[hybrid DFT (HSE06)] N4TiW3(100) surface (Imm2, orthorhombic), thickness t = 4.3 Å (remark: doubtful: it includes the strain energy of another functional's geometry): surface energy γ = 2.90 J/m²
[vdW-DF3-opt2] Ga3Y(0001) surface (R-3m, rhombohedral), thickness t = 9.2 Å (remark: doubtful: it includes the strain energy of another functional's geometry): surface energy γ = 1.18 J/m²
[DFT (r2SCAN)] CuNbPtRh(100) surface (I-4m2, tetragonal), thickness t = 7.8 Å: surface energy γ = 2.66 J/m²
[PET-OMat-S (machine-learned potential)] CCrNZr(11-20) surface (R3m, rhombohedral), thickness t = 4.7 Å (remark: not the ground state): surface energy γ = 2.33 J/m²
[BEEF-vdW] AlCs6Sb3(010) surface (P21/m, monoclinic), thickness t = 12.9 Å (remark: doubtful: it includes the strain energy of another functional's geometry): surface energy γ = 0.25 J/m²
[DFT (PBEsol)] Au4Cu4In(100) surface (I4/m, tetragonal), thickness t = 16.1 Å: surface energy γ = 1.08 J/m²
[MACE-MPA-0 (machine-learned potential)] In5NiRh4(101) surface (P4/mmm, tetragonal), thickness t = 9.2 Å: surface energy γ = 1.59 J/m²
[PET-MAD-S 1.6 (machine-learned potential)] zinc polonide(110) surface (F-43m, cubic), thickness t = 15.5 Å: surface energy γ = 0.32 J/m²